With PBEsol, we obtain for Fe3RuCu2Al6 [I4mm] a bulk modulus of 172 GPa.